Task: estimate the HISS result for interstitial O near the SiO2/4H-SiC interfaces on both polar faces (2.2 Å into the 4H-SiC from interface 2, the C face, (000-1), of 4H-SiC against SiO2, bonded to 3 Si at charge +2, bonded to 1 C + 2 Si at charge -2) (remark: one site in one model; includes a wider rearrangement of the stack; involves a charge that breaks a bond of the interface's own; the defect moves or rebonds away from this site; its depth differs with its charge; the same calculation in HSE06 missed its lab check).
Answer: trap energy E_T − E_V for the +2/+1 transition, with E_V of 4H-SiC 1.08 eV and trap energy E_T − E_V for the +1/0 transition, with E_V of 4H-SiC 2.02 eV

Q: What does TASK give for an O vacancy near the interface of Al2O3 on 4H-SiC(0001) (0.8 Å into the amorphous Al2O3 from interface 1, the Si face, (0001), of 4H-SiC against Al2O3) (remark: one site in one model; includes a wider rearrangement of the stack; a lower structure may be missing; the same calculation in HSE06 missed its lab check)?
A: The trap energy E_T − E_V for the +2/0 transition, with E_V of 4H-SiC is 0.71 eV.